Computed values

- LiAlSe2 in I-42d: AM05 V/N 23.3 Å³ per atom
- Ag1 Cu1 Si1 Te4 Zn1 in I-4: HSE06 hybrid DFT V/N 28.5 Å³ per atom
- C1 Ge4 Si3 in Pm: SG4 V/N 18.3 Å³ per atom
- Al2 C2 Ca1 in P-3m1: PET-OMat-S+D3(BJ) (machine-learned potential) V/N 12.7 Å³ per atom
- Hf3TaNi2 in Fmm2: r2SCAN+rVV10 V/N 16.8 Å³ per atom
- C1 Mo2 Si1 in P6$_{3}$/mmc: PET-OMAD-S (machine-learned potential) V/N 12.5 Å³ per atom
- Be1 Se2 Zn1 in R3m: DFT-LDA V/N 19.0 Å³ per atom
- Bi1 F4 Tl1 in R-3m: DFT (PBEsol) (remark: doubtful: two programs disagree under PBEsol) V/N 18.2 Å³ per atom